Calculated properties

crystal	symmetry	theory	result
ZrMnSi	#62	DFT (r2SCAN)	mean onsite force constant of the zirconium atoms 181 N/m; mean onsite force constant of the manganese atoms 151 N/m; mean onsite force constant of the silicon atoms 179 N/m
YPS₄	#2	r²SCAN+rVV10	mean onsite force constant of the yttrium atoms 134 N/m; mean onsite force constant of the phosphorus atoms 383 N/m; mean onsite force constant of the sulfur atoms 156 N/m
Cd₂B₂O₅	#2	DFT (r2SCAN)	mean onsite force constant of the cadmium atoms 144 N/m; mean onsite force constant of the boron atoms 610 N/m; mean onsite force constant of the oxygen atoms 338 N/m
CuGaSnSe₄	#82	r²SCAN+rVV10	mean onsite force constant of the copper atoms 64 N/m; mean onsite force constant of the gallium atoms 153 N/m; mean onsite force constant of the tin atoms 184 N/m; mean onsite force constant of the selenium atoms 126 N/m
CaHBr	#129	r²SCAN+rVV10	mean onsite force constant of the calcium atoms 91 N/m; mean onsite force constant of the hydrogen atoms 54 N/m; mean onsite force constant of the bromine atoms 56 N/m
CaAl2Si2-type BaCd2As2	P-3m1	r²SCAN+rVV10	mean onsite force constant of the barium atoms 70 N/m; mean onsite force constant of the cadmium atoms 68 N/m; mean onsite force constant of the arsenic atoms 101 N/m
pseudobrookite Fe₂TiO₅	-	r²SCAN+U	mean onsite force constant of the iron atoms 255 N/m; mean onsite force constant of the titanium atoms 343 N/m; mean onsite force constant of the oxygen atoms 208 N/m
AgSb5O13	Cmcm	DFT (r2SCAN)	mean onsite force constant of the silver atoms 27 N/m; mean onsite force constant of the antimony atoms 573 N/m; mean onsite force constant of the oxygen atoms 251 N/m
TiMoTe₃F	#156	r²SCAN+rVV10	mean onsite force constant of the titanium atoms 127 N/m; mean onsite force constant of the molybdenum atoms 284 N/m; mean onsite force constant of the tellurium atoms 156 N/m; mean onsite force constant of the fluorine atoms 50 N/m
BaCaZnP₂	#36	r²SCAN+rVV10	mean onsite force constant of the barium atoms 70 N/m; mean onsite force constant of the calcium atoms 97 N/m; mean onsite force constant of the zinc atoms 77 N/m; mean onsite force constant of the phosphorus atoms 106 N/m
GaSbO4	Cmmm	DFT (r2SCAN)	mean onsite force constant of the gallium atoms 256 N/m; mean onsite force constant of the antimony atoms 597 N/m; mean onsite force constant of the oxygen atoms 261 N/m
Ta₂Co₂AlSb	#122	DFT (r2SCAN)	mean onsite force constant of the tantalum atoms 247 N/m; mean onsite force constant of the cobalt atoms 229 N/m; mean onsite force constant of the aluminum atoms 164 N/m; mean onsite force constant of the antimony atoms 244 N/m
ordered Ba₀.₅Sr₀.₅Te₂	#125	r²SCAN+rVV10	mean onsite force constant of the barium atoms 63 N/m; mean onsite force constant of the strontium atoms 59 N/m; mean onsite force constant of the tellurium atoms 76 N/m
Hg₂WO₄	#15	r²SCAN+rVV10	mean onsite force constant of the mercury atoms 128 N/m; mean onsite force constant of the tungsten atoms 787 N/m; mean onsite force constant of the oxygen atoms 245 N/m
Ba₆O₅F	#12	DFT (r2SCAN)	mean onsite force constant of the barium atoms 82 N/m; mean onsite force constant of the oxygen atoms 52 N/m; mean onsite force constant of the fluorine atoms 39 N/m
TbScO₃	#62	DFT (r2SCAN)	mean onsite force constant of the terbium atoms 224 N/m; mean onsite force constant of the scandium atoms 279 N/m; mean onsite force constant of the oxygen atoms 177 N/m
Cu₃VSe₂S₂	#35	DFT (r2SCAN)	mean onsite force constant of the copper atoms 94 N/m; mean onsite force constant of the vanadium atoms 334 N/m; mean onsite force constant of the selenium atoms 154 N/m; mean onsite force constant of the sulfur atoms 173 N/m
MgFeRhO₄	#91	r²SCAN+U	mean onsite force constant of the magnesium atoms 179 N/m; mean onsite force constant of the iron atoms 289 N/m; mean onsite force constant of the rhodium atoms 513 N/m; mean onsite force constant of the oxygen atoms 225 N/m
ordered Mg₀.₅Cd₀.₅Se	#8	r²SCAN+rVV10	mean onsite force constant of the magnesium atoms 99 N/m; mean onsite force constant of the cadmium atoms 91 N/m; mean onsite force constant of the selenium atoms 116 N/m
K₂HI	#62	r²SCAN+rVV10	mean onsite force constant of the potassium atoms 28 N/m; mean onsite force constant of the hydrogen atoms 23 N/m; mean onsite force constant of the iodine atoms 29 N/m
BiMn₂O₂(PO₄)	#62	r²SCAN+U	mean onsite force constant of the bismuth atoms 238 N/m; mean onsite force constant of the manganese atoms 148 N/m; mean onsite force constant of the phosphorus atoms 974 N/m; mean onsite force constant of the oxygen atoms 268 N/m
MoTe₂	#187	r²SCAN+rVV10	mean onsite force constant of the molybdenum atoms 269 N/m; mean onsite force constant of the tellurium atoms 160 N/m
TcBr₃	#59	r²SCAN+rVV10	mean onsite force constant of the technetium atoms 248 N/m; mean onsite force constant of the bromine atoms 96 N/m
Cu₂InGaSe₄	#121	DFT (r2SCAN)	mean onsite force constant of the copper atoms 62 N/m; mean onsite force constant of the indium atoms 130 N/m; mean onsite force constant of the gallium atoms 143 N/m; mean onsite force constant of the selenium atoms 136 N/m